- indium phosphide InP, N on the P site paired with H at an interstitial site, charge 0, C3v symmetry, local vibrational mode: the 3rd highest of 4, 2-fold degenerate: r2SCAN harmonic vibrational wavenumber 438 cm⁻¹, vibrational wavenumber in the harmonic approximation using a cell with 64 sites and a single k point 433 cm⁻¹, harmonic vibrational frequency of the deuterated defect (H → D) 427 cm⁻¹, harmonic wavenumber after ¹⁴N → ¹⁵N isotopic substitution at the defect N atom 425 cm⁻¹
- amorphous SiO2 with 4.1 OH per nm², band of the bend of OH bonded to Si (the highest in wavenumber of 3 such; one mode per cell) at the reacting site before the step O-H* + SiMe2(NMe2)2 → O-SiMe(NMe2)2* + CH4, 1.5 nm² cell: PBEsol (remark: such values missed their lab check in r2SCAN+rVV10; one small patch, and a learned potential made the glass) ω$_{harm}$ 1176 cm⁻¹
- otherwise H-terminated Ge(110), band of the Ge-P stretch of PH2 bonded to Ge (one mode per cell) at the reacting site after the step PH3(g) → PH2* + H* (at two bonded surface atoms (bare Ge and bare Ge)), 1.4 nm² cell: r²SCAN+rVV10 (remark: the product may have lower forms) ω$_{harm}$ 338 cm⁻¹, harmonic vibrational frequency upon H-to-D isotopic substitution 330 cm⁻¹
- gallium arsenide GaAs, Se on the As site paired with Si on the As site, charge 0, Cs symmetry, local vibrational mode: the 3rd highest of 3, mainly a stretch of Ga-Si: RPBE at r²SCAN's lattice vibrational wavenumber in the harmonic approximation using a cell with 64 sites and a single k point 381 cm⁻¹